We ran PBEsol+SOC on ordered Co$_3$Al$_{0.5}$Ga$_{0.5}$ (No. 123) (1/1 superlattice) and found that its density of states within about 0.4 eV of the Fermi energy is 1.316 states/eV per atom, its largest single-site spin moment (m$_{max}$) is 1.569 μ_B and its largest absolute orbital contribution to an atom's magnetic moment is 0.076 μ_B.
We ran TM on ordered Cs$_{2.5}$K$_{0.5}$As (No. 187) (remark: doubtful: it includes the strain energy of another functional's geometry) and found that its formation energy is -0.33 eV atom⁻¹.
We ran HSE06+D3(BJ) on S4 Ta1 W1 (No. 160) (2/2 superlattice) and found that its average volume per atom is 17.3 Å³/atom.
When Al1 Ir1 Ta3 Zr3 (No. 146) (1/1 superlattice) is calculated with r2SCAN meta-GGA, the average volume per atom is 18.6 Å³/atom.
When Hg2 In1 Li1 S4 (No. 82) is calculated with r2SCAN meta-GGA, the hole effective mass (harmonic mean over directions) is 0.415 m0.
We ran DFT (PBEsol) on Ca1 Ge1 Pd2 Si1 (No. 107) and found that its average volume per atom is 17.7 Å³/atom.
When CoIrNiPtCu6 (Pm) (1 + 1 superlattice) is calculated with PET-OMat-S (machine-learned potential), the K$_0$ is 172 GPa.
We ran revTPSS on As2 Ba2 Ca1 Cd2 Mg1 Sb2 (No. 8) (remark: doubtful: it includes the strain energy of another functional's geometry) and found that its formation energy is -0.83 eV atom⁻¹.